Simulation summary

WC run on Ti2C (Fd-3m) finished: mean density of states in a window of roughly ±0.4 eV centred on EF = 0.543 states/eV per atom
PBEsol run on WCo2 (Fd-3m) finished: mean density of states in a window of roughly ±0.4 eV centred on EF = 1.562 states/eV per atom, degree of spin polarisation around EF = -5.22 %, maximum spin magnetic moment on a single atom = 0.157 Bohr magnetons
PBEsol run on Si4C3Ge (Amm2), neutral Ge interstitial, 48-atom cell finished: mean density of states in a window of roughly ±0.4 eV centred on EF = 0.106 states/eV per atom
PBEsol run on tetragonal HfTi2CN2 (I4/mmm), neutral antisite Hf on the Ti sublattice (HfTi), supercell of 30 atoms finished: mean density of states in a window of roughly ±0.4 eV centred on EF = 0.338 states/eV per atom
PBE run on rhombohedral Sn2GaAgO6 (R3), neutral Sn self-interstitial (Sn_i), supercell of 40 atoms (remark: doubtful: the average over energy may be far from the value at the Fermi level itself, and can even change the other way) finished: mean density of states in a window of roughly ±0.4 eV centred on EF = 0.029 states/eV per atom
LDA run on tetragonal ThSiS (I4/mmm), neutral Th-site vacancy (VTh), supercell of 30 atoms finished: mean density of states in a window of roughly ±0.4 eV centred on EF = 0.334 states/eV per atom
PBEsol run on rhombohedral CSi3 (R3m), neutral Si-site vacancy (VSi) (next to 4 Si), supercell of 28 atoms (remark: doubtful) finished: mean density of states in a window of roughly ±0.4 eV centred on EF = 0.175 states/eV per atom
AM05 run on monoclinic ordered Si0.5Ge0.5 (C2/c), neutral Ge-site vacancy (VGe), supercell of 32 atoms finished: mean density of states in a window of roughly ±0.4 eV centred on EF = 0.208 states/eV per atom
PBE run on costibite CoSbS finished: mean density of states in a window of roughly ±0.4 eV centred on EF = 0.238 states/eV per atom
PBE+D3(BJ) run on Cu3SbSe4 (I-42m) finished: mean density of states in a window of roughly ±0.4 eV centred on EF = 0.439 states/eV per atom
WC run on orthorhombic ordered TiGe0.5Si1.5 (C222) finished: mean density of states in a window of roughly ±0.4 eV centred on EF = 0.369 states/eV per atom
PBEsol run on hexagonal Pb2Zn3La (P6/mmm) (remark: doubtful) finished: mean density of states in a window of roughly ±0.4 eV centred on EF = 0.524 states/eV per atom
PBE run on monoclinic TiHf2N3 (P2/m), substitutional C impurity at the N site (CN) (site 4 of 4), on 1 of 12 sublattice sites finished: mean density of states in a window of roughly ±0.4 eV centred on EF = 0.341 states/eV per atom
LDA run on NiB (Cmcm), neutral B vacancy, 24-atom cell finished: mean density of states in a window of roughly ±0.4 eV centred on EF = 0.348 states/eV per atom
r2SCAN+D3(BJ) run on 1T-TiSe2, neutral F in an interstitial position (F_i), supercell of 27 atoms finished: mean density of states in a window of roughly ±0.4 eV centred on EF = 0.201 states/eV per atom
LAK run on RuB2-type OsB2, substitutional P impurity at the B site (PB), on 1 of 16 sublattice sites finished: mean density of states in a window of roughly ±0.4 eV centred on EF = 0.204 states/eV per atom
LDA run on W3GeSi5 (Fmm2), neutral Si vacancy (next to 1 Ge, 4 Si and 5 W), 27-atom cell finished: mean density of states in a window of roughly ±0.4 eV centred on EF = 0.334 states/eV per atom
PBE+D3(BJ) run on trigonal ordered Hf0.5Ti0.5Te2 (P-3m1) finished: mean density of states in a window of roughly ±0.4 eV centred on EF = 0.385 states/eV per atom
r2SCAN run on monoclinic C2Si3 (Cm), substitutional B impurity at the Si site (BSi) (site 2 of 6), x_B = 4.17% finished: mean density of states in a window of roughly ±0.4 eV centred on EF = 0.061 states/eV per atom
PBEsol run on cubic ordered Nb3Al0.5Ga0.5 (Pm-3) finished: mean density of states in a window of roughly ±0.4 eV centred on EF = 1.235 states/eV per atom
PBE run on CuPt-ordered Ga2AsSb (R3m), neutral Sb vacancy, 28-atom cell finished: mean density of states in a window of roughly ±0.4 eV centred on EF = 0.144 states/eV per atom
r2SCAN run on trigonal Al3Cu2 (P-3m1), neutral Al-site vacancy (VAl) (6-fold site), supercell of 45 atoms finished: mean density of states in a window of roughly ±0.4 eV centred on EF = 0.230 states/eV per atom
PBE run on hexagonal ordered Ta0.5Nb0.5N (P-6m2), neutral antisite Nb on the Ta sublattice (NbTa), supercell of 48 atoms finished: mean density of states in a window of roughly ±0.4 eV centred on EF = 0.189 states/eV per atom
vdW-DF-cx run on monoclinic Sn3Au3CuAg (Pm) finished: mean density of states in a window of roughly ±0.4 eV centred on EF = 0.402 states/eV per atom